According to DFT (PBEsol), the (0 1 0) facet of orthorhombic CoNiB₂ [Amm2, orthorhombic] (5.8 Å film) has an average DOS within approximately ±0.2 eV of the Fermi level of 0.662 states/eV per atom.
According to DFT (PBE), tetragonal Na₃AsSe₄ [P4̄2₁c, tetragonal] has an enthalpy of formation of -0.7 eV atom⁻¹.